{"formula": "MgGeN2(100) covered by Hf2Si(101)", "xc": "r2SCAN+rVV10", "remark": "this method failed a lab check: work of separation", "interfacial work of separation [J/m2]": 2.60}
{"formula": "Fm-3m Pt(110) on Fd-3m Ge(111), fit 4", "xc": "r2SCAN+rVV10", "remark": "this method failed a lab check: work of separation", "interfacial work of separation [J/m2]": 3.15}
{"formula": "SrMnO3(110) covered by trigonal Si3N4(10-10)", "xc": "r2SCAN+rVV10", "interfacial work of separation [J/m2]": 3.35, "shortest interatomic distance across the interface [Å]": 1.63, "interfacial dipole [eV]": 2.11}
{"formula": "MgGeP2(001) covered by NdOCl(001)", "xc": "r2SCAN+rVV10", "interfacial work of separation [J/m2]": 0.542, "shortest interatomic distance across the interface [Å]": 2.57, "interfacial dipole [eV]": -0.248}
{"formula": "Fm-3m Ag(100) on P-3m1 Mg3Sb2(10-11)", "xc": "r2SCAN+rVV10", "remark": "this method failed a lab check: work of separation", "interfacial work of separation [J/m2]": 1.03}
{"formula": "Fm-3m LiF(100) on Pnma PrScO3(100)", "xc": "r2SCAN+rVV10", "interfacial work of separation [J/m2]": 0.611, "shortest interatomic distance across the interface [Å]": 1.88, "interfacial dipole [eV]": -0.863}
{"formula": "BaSi2O5(100) covered by BeO(10-10)", "xc": "r2SCAN+rVV10", "interfacial work of separation [J/m2]": 0.459, "shortest interatomic distance across the interface [Å]": 1.66, "interfacial dipole [eV]": 1.87}
{"formula": "Hf(10-10) covered by HfN(100)", "xc": "r2SCAN+rVV10", "interfacial work of separation [J/m2]": 3.60, "shortest interatomic distance across the interface [Å]": 2.25, "contact potential [eV]": -1.70}
{"formula": "AlAs(110) covered by LiBr(100)", "xc": "r2SCAN+rVV10", "interfacial work of separation [J/m2]": 0.409, "shortest interatomic distance across the interface [Å]": 2.48, "interfacial dipole [eV]": -1.75}
{"formula": "InP(100) covered by SrF2(110), coincidence cell 4", "xc": "r2SCAN+rVV10", "interfacial work of separation [J/m2]": 0.649, "shortest interatomic distance across the interface [Å]": 2.29, "interfacial dipole [eV]": -1.70}
{"formula": "BaHfN2(001) covered by LaOCl(001)", "xc": "r2SCAN+rVV10", "interfacial work of separation [J/m2]": 0.457, "shortest interatomic distance across the interface [Å]": 3.16, "interfacial dipole [eV]": 0.777}
{"formula": "CrN(100) covered by Ar(100)", "xc": "r2SCAN+rVV10", "interfacial work of separation [J/m2]": 0.186, "shortest interatomic distance across the interface [Å]": 3.17, "interfacial dipole [eV]": -0.446}